{"compound": "Zr11N12", "space_group": "R-3m, No. 166", "method": "DFT (r2SCAN)", "shear modulus [GPa]": 121, "Young's modulus [GPa]": 308}
{"compound": "BiZnO2F", "space_group": "P4mm, No. 99", "method": "r2SCAN+D4", "shear modulus [GPa]": 32, "Young's modulus [GPa]": 84}